Computed values

| Compound | Space group | Theory | Result |
|---|---|---|---|
| MnNi₄Si₅Ge | Cm | r2SCAN | average distance between Ge and its 4 nearest neighbours 2.400 Å; average distance between Si and its 4 nearest neighbours 2.301 Å |
| Cu₄Cd₂SiGeSe₄Te₄ | P1 | HSE06 | average distance between Ge and its 4 nearest neighbours 2.497 Å |
| Ag₂GeS₃ | P2₁/c | r2SCAN | average distance between Ge and its 4 nearest neighbours 2.233 Å |
| Si₅Ge₃Sn₂ | Cm | r2SCAN | average distance between Ge and its 4 nearest neighbours 2.507 Å |